Simulation summary

According to r2SCAN, TlNiO₃ (thallium nickel oxide) [Pnma] has a density of states within about 0.4 eV of the Fermi energy of 0.147 states/eV per atom, a degree of spin polarisation around E_F of 94.50 % and a highest spin moment of any atom of 0.990 μB.

According to PBEsol+DMFT, the point defect Cl_O (next to 2 Ru) in layered perovskite RuSr₂O₄ [I4/mmm] (12.5% Cl) has a maximum long-time d-shell magnetic moment in the paramagnetic phase of 0.471 μB and a largest instantaneous d-shell magnetic moment of 1.484 μB.

According to HSE06, Ga2Al2As3Sb [P3m1] has a calculated widest gap in the density of states around E_F of 0.692 eV and a calculated ε(lowest unoccupied) − ε(highest occupied) of 0.692 eV.

At the r2SCAN level, N substituting for O in ilmenite CdSnO3 [R-3] (1 in 24) shows a total spin magnetic moment of the cell of 1 μB and a highest spin moment of any atom of 0.722 μB.

At the r2SCAN level, Rh₄CuZnGa₂ intermetallic [P4/mmm] shows a density of states within about 0.4 eV of the Fermi energy of 0.588 states/eV per atom.

At the LDA level, the point defect Ga_Pt (next to 3 Se and 3 Te) in ordered PtSe₁.₂Te₀.₈ [P-3m1] (1 in 20) (remark: doubtful: it includes the strain energy of another functional's geometry) shows a substitutional energy of 0.07 eV.

According to rSCAN, Pt substituting for Ni in delta-Al3Ni2 [P-3m1] (1 in 12) (remark: doubtful: it includes the strain energy of another functional's geometry) has a substitutional energy of -0.91 eV.

According to PBEsol, the point defect O_F in Cs₃GaF₆ (cesium gallium fluoride) [R-3] (1 in 24) has a total spin magnetic moment of the cell of 1 μB and a highest spin moment of any atom of 0.798 μB.

At the MACE-MPA-0 (machine-learned potential) level, Au substituting for Pt in Pt2CuAl2 [P4/mbm] (1 in 12) shows a substitutional energy of 1.37 eV.

According to PBEsol, the point defect P_O in CuBiO₂ (copper bismuth oxide) [Immm] (1 in 16) (remark: doubtful: the moment doesn't fit the electron count, so bands are partly filled on this k-mesh) has a total spin magnetic moment of the cell of 0.556 μB and a highest spin moment of any atom of 0.102 μB.

According to HISS, the point defect Pd_Pt (next to 6 Mg and 3 Sc) in MgScPt intermetallic [P31m] (1 in 18) has a density of states within about 0.4 eV of the Fermi energy of 0.529 states/eV per atom.

At the r2SCAN level, ordered Ba₀.₇₅Sr₀.₂₅Mg₂ [P3m1] shows a length of lattice vector a of 6.615 Å and a cell parameter along the c axis of 10.55 Å.

At the r2SCAN level, the (100) surface of U₃O₈ (uranium oxide) [Cmmm] (6.9 Å film) shows a net magnetic moment μ of 0.18 Bohr magnetons per atom.

At the PBEsol level, the (010) surface of La₂PtGa intermetallic [P2₁/m] (10.8 Å film) shows a calculated band-gap energy of 0.00 eV.

At the PBEsol level, the (100) surface of RhAgTe₄ (rhodium silver telluride) [P2/m] (15.4 Å film) shows a vacuum work function of 5.01 eV.

According to r2SCAN, a neutral P interstitial in GaAl2N2P [P3m1] (24-atom cell, from the pure elements) has a ΔE_f of 4.14 eV.